Simulation summary

With LAK on r2SCAN geometries, we obtain for an In atom (bonded to 6 O; to 5 O without the defect; 3.67 Å from the defect) at an O vacancy holding two H (charge 0; as two H on metals; the missing O was bonded to 1 In, 1 Ga and 2 Zn; nearest metals Ga at 1.6 Å, Zn at 1.9 Å, In at 2.5 Å, Zn at 2.7 Å and Zn at 3.4 Å) in amorphous In-Ga-Zn oxide (In:Ga:Zn = 4:2:3) (remark: such values missed their lab check, which had only other elements; a learned potential made the glass) a quadrupole coupling constant C_Q of ¹¹⁵In of 352 MHz.
With rev-vdW-DF2, we obtain for the activated complex for hydrogen diffusion into the silicon-terminated (10-12) face of TaSi2 (weakest-bound H_ads of 10 per cell (9.8 atoms nm⁻²), between its minimum-energy sites on the surface and in the first 2.15 Å below, coadsorbates staying on the surface) a h_H above the clean-surface top atomic plane of -1.22 angstrom, a H–Si NN distance of 1.67 angstrom, a H–Ta NN distance of 1.83 angstrom, a d(H–H) to the nearest other atom of the adlayer of 3.03 angstrom and a H Bader charge of -0.57 e.
Calculations on initially bare Si-Co-Si-trilayer-terminated CoSi2(111) after adsorption of 8.2 I per nm² (cell area 1.10 nm²) with r2SCAN+rVV10 yield a number of broken back bonds per cell of 0.
Calculations on the protonolysis reaction GaF2I(g) + HI(g) → GaFI2(g) + HF(g) with PW6B95-D3(BJ)//ωB97X-D3(BJ) yield a ΔH_rxn at 298 K of -46.2 kJ mol⁻¹.
With r²SCAN, we obtain for an O atom (bonded to 3 Ga; 2.46 Å from the defect) at an O vacancy holding one H (charge -1; as H on metal; the missing O was bonded to 3 Ga; nearest metals Ga at 1.4 Å, Ga at 1.7 Å, Ga at 2.1 Å, Ga at 3.1 Å and Ga at 3.5 Å) in amorphous Ga2O3 (remark: such values missed their lab check; a learned potential made the glass; metals trap two of the electrons) a NQCC C_Q for ¹⁷O of 4.80 MHz and an electric field gradient asymmetry parameter of 0.28.
Calculations on a Si atom (bonded to 3 Cl and Si, and to Ge of the surface) of intact adsorbed Si2Cl6 on clean Ge(100)-p(2×2) surface with asymmetric dimers (surface coverage 0.78 nm⁻²) with HSE06 ΔSCF on r2SCAN+rVV10 geometries (remark: its lab check passed, but had no case like this; at best metastable, as a reacted form is lower) yield an EB(Si 2p3/2) (adsorbate-free surface E_vac = 0, calibrated to one experimental line) of 106.53 eV.
With HSE06 (relaxed in HSE06), we obtain for an O vacancy filled by one H in amorphous In-Si-Zn oxide, In:Si:Zn atomic ratio 3:1:2 (site-averaged, EF at the CBM, relative to ½O2 and ½H2) (remark: a learned potential made the glass; not checked against measurements; some of its traps are shallow in r2SCAN, and may ionise in a larger cell; at some sites another trap is over 1 eV lower) a ΔEf (charge -1) of 4.16 eV.
Calculations on interstitial O near the a-SiO2/a-InGaZnO4 interface (model 2) (at a depth of 4.0 Å in amorphous InGaZnO4 from interface 2, first shell of 2 In + 1 Zn for defect charge +1 and 2 In + 1 Zn for -2) with HSE (remark: one site in one model; the defect moves or rebonds away from this site; this method missed its lab check) yield an ε(+1/0) − E_VBM, a-InGaZnO4 of 1.19 eV, a (+1/0) charge transition level below the CBM of amorphous InGaZnO4 of 1.44 eV, an ε(+1/0) − E_VBM, a-SiO2 of 1.92 eV and a (+1/0) charge transition level below the CBM of amorphous SiO2 of 5.55 eV.
Calculations on a shorted parallel-plate capacitor made of (0001)-oriented WZ Al0.86B0.14N and (111)-oriented, nitrogen-terminated TiN electrodes (film 8 cation layers thick, zigzag-chain ordering of the rarer cation, NaCl-type TiN coherently strained to the film, monodomain, layers numbered from the interface at the tail of P) with r2SCAN+rVV10 (remark: not checked against measurements; an electrode reconstructed; an interface reacted) yield a layer-averaged cation Bader charge (cation layer 1) of 2.36 e, a layer-averaged cation Bader charge (cation layer 2) of 2.37 e, a layer-averaged cation Bader charge (cation layer 3) of 2.36 e, a layer-averaged cation Bader charge (cation layer 4) of 2.36 e, a layer-averaged cation Bader charge (cation layer 5) of 2.36 e and a layer-averaged cation Bader charge (cation layer 6) of 2.36 e.
Calculations on the reaction O-AlMe2* + H2O2 → O-AlMe(OMe)* + H2O (oxidant's insertion; following O-H* + AlMe3 → O-AlMe2* + CH4; the grafted Al is bonded to one O and one OH of the surface) on (101)-oriented alpha-cristobalite SiO2 with a silanol number of 4.9 OH/nm2 (all single silanols) (simulation cell of area 1.63 nm²) with transition-state theory on RPBE//r2SCAN+rVV10 (remark: not checked against measurements; a lower path may exist) yield a common logarithm of the reaction rate in s⁻¹ per open site under 1 Torr of reactant gas at 300 °C of 4.8 and a common logarithm of the reaction rate in s⁻¹ per open site under 1 Torr of reactant gas at 400 °C of 4.7.
Calculations on the nearest metal to an H on metal at interstitial H (charge -1) in amorphous Ga-Zn oxide (Ga:Zn = 1:2) with HSE06 ΔSCF on r2SCAN geometries (remark: not checked against measurements; a learned potential made the glass; without the cell's charged background, about 0.2 eV higher per unit of positive charge; some sites include a lasting rearrangement of the glass; most sites probably have a lower form) yield a Zn 2p core-level binding energy shift relative to the Zn average in the defect-free film, averaged over the 19 sites bonded to 3 O and 1 H of -0.01 eV and a Zn 2p core-level binding energy shift relative to the Zn average in the defect-free film, averaged over the 3 sites bonded to 4 O and 1 H of -0.23 eV.
With TASK, we obtain for In on As's site near the interface of HfO2 on In-terminated InAs(001) (8.2 Å into the InAs from interface 1, the upper cation-terminated (001) face of InAs against HfO2, at a site bonded to 4 In) (remark: one site in one model; includes a wider rearrangement of the stack; not converged with the cell's size; its depth differs with its charge; the same calculation in HSE06 missed its lab check) a Hubbard U of the defect level, U_eff, with q = +3 as the middle charge state of -0.30 eV.
With optB88-vdW//rev-vdW-DF2, we obtain for the elementary step SiH2I2* → SiHI2* + H* on the Si termination of tetragonal WSi2(112) at 5.6 nm⁻² I precoverage (A = 1.24 nm²) (remark: the same calculation in rev-vdW-DF2 missed its lab check on clean surfaces' barriers; the layer has a lower arrangement that the search missed; the barrier may be too high, as the path starts above the reactants' lowest state; the surface itself rearranges; the layer rearranges into a higher form than its reference, and a lower one may exist; may include a further rebuilding of the surface; a lower path, on which other bonds change too, may exist; it binds differently on the clean surface) a transition-state energy relative to that on the clean surface, both referenced to the gas phase of 2.29 eV.
Calculations on the metathesis reaction SiHCl3 + SiH4 → SiH2Cl2 + SiH3Cl in the gas phase with PW6B95-D3(BJ)//ωB97X-D3(BJ) (remark: not checked against measurements) yield a ΔH_rxn at 298 K of 7.4 kJ mol⁻¹.
With B2GP-PLYP-D3(BJ)//ωB97X-D3(BJ), we obtain for the gas-phase dissociative electron attachment e⁻ + La(OH)(OEt)2 → La(OEt)2 + OH⁻ (remark: not checked against measurements) a thermodynamic threshold (T = 0 K) of 3.35 eV.
With harmonic transition-state theory on optB88-vdW//rev-vdW-DF2, we obtain for the reaction Ru(dmpd)2* → Ru(CH3C(CH)CHC(CH2)CH3)(dmpd)* + H* on Ru(0001) precovered with 3.8 NH per nm² (1.59 nm² cell, dmpd: 2,4-dimethylpentadienyl) (remark: the same calculation in rev-vdW-DF2 missed its lab check on clean surfaces' barriers; any barrier to entering the layer is left out; may be too fast, as any rise to the separated fragments isn't counted) a log10 γ (reaction probability per gas-phase collision with the surface, no blocking by the layer, 300 °C) of 0.0.
Calculations on Y diffusion by exchange with a vacancy in NbN [P-6m2] (Nb-site substitutional–vacancy pair, vacancy also on the Nb site) with r²SCAN (remark: this method missed its lab check) yield a diffusion activation energy at constant vacancy concentration of 2.28 eV.
With r2SCAN on HSE06 geometries, we obtain for Au(Ge) in tetragonal GeO2 (charge -1, spin 1, about D2h symmetry, nucleus: Ge with 6 O at 1.81 to 1.92 Å, 3.47 Å from the atom with the most spin, mean of 4 alike) an e²qQ/h of ⁷³Ge of 29.9 MHz and an atomic spin population (Voronoi partitioning) of 0.004 electrons.
With GGA-PBEsol, we obtain for amorphous Ru36Si24N40 (melt-quenched) (remark: some light atoms bonded to each other; its elements have begun to separate, so it may depend on the cell's size; not fully relaxed; a learned potential made the glass) a shortest Si–Si distance of 2.41 angstrom, a min. Si-to-Ru NN distance of 2.26 angstrom, a min. Si-to-N NN distance of 1.65 angstrom, a shortest Ru–Ru distance of 2.37 angstrom, a min. Ru-to-N NN distance of 1.78 angstrom and a shortest N–N distance of 1.12 angstrom.
Calculations on the reaction Se-Se + CH3OH → Se-OCH3 + H-Se of one molecule with one Se-Se bond in amorphous GeSe2 (at one 2.35 Å bond picked as typical, with the attacked Se bonded to 1 Se and 1 Ge, and the leaving Se to 1 Se and 1 Ge at an angle of 97° to the bond) with r2SCAN+rVV10 (remark: this method missed its lab check on reaction energies; a learned potential made the glass; includes a lasting rearrangement of the glass) yield a ΔG_rxn (25 °C, each gas at 1 bar) of 1.69 eV, a ΔG_rxn (400 °C, each gas at 1 bar) of 2.32 eV and a ΔG_rxn (900 °C, each gas at 1 bar) of 3.10 eV.
With optB88-vdW//rev-vdW-DF2, we obtain for CH3CCHC(CH3)O* → CH3C(O)CHCCH2* + H* on Al/Ru-terminated RuAl(110) (remark: the same calculation in rev-vdW-DF2 missed its lab check) an ETS − EIS, with the adsorbed reactant as initial state of 0.36 eV.
Calculations on the reaction Co(iPr-amd)2* + H* → Co(iPr-amd)* + HiPr-amd* on Co/Si-terminated CoSi(100) precovered with 10.2 H per nm² (1.56 nm² cell, HiPr-amd: N,N'-diisopropylacetamidine, iPr-amd: N,N'-diisopropylacetamidinate) with RPBE//rev-vdW-DF2 (remark: the barrier may be far too high, as the path may not begin at the reactant's lowest pose; close to its periodic image, so may depend on the cell's size; the clean surface was searched harder than the layer; the clean surface's cell may differ in width; it binds differently on the clean surface) yield a transition-state energy relative to that on the clean surface, both referenced to the gas phase of 3.05 eV.
With r2SCAN+rVV10//rev-vdW-DF2, we obtain for the formation of Mo(CO)3* and C6H6* from Mo(C6H6)(CO)3* on molybdenum (110) precovered with NH at an areal density of 9.1 × 10¹⁴ cm⁻² (A = 1.75 nm²) (remark: the same calculation in rev-vdW-DF2 missed its lab check on clean surfaces' barriers; counts from the reactant's rearranged layer; the top may be too high, as its layer is in a higher form than the reactant's; only an estimate, as no saddle converged) a transition-state energy referenced to the vapor-phase reactant of -2.00 eV.
Calculations on a C atom (in C4H10AlO; bonded to H, O and 2 C) of the adsorbed product of the step AlMe2(OiPr) → AlMe(OiPr)* + Me* on uncovered (111) face of copper (surface coverage 1.14 nm⁻²) with r2SCAN on r2SCAN+rVV10 geometries (remark: the product may have lower forms) yield a ground-state Bader charge of C of 0.55 e, a Bader atomic charge q(C) in the core-hole final state, hole charge counted of -0.56 e and an adsorbate's uptake of Bader electrons in response to core ionisation (overstates the charge transfer) of 0.53.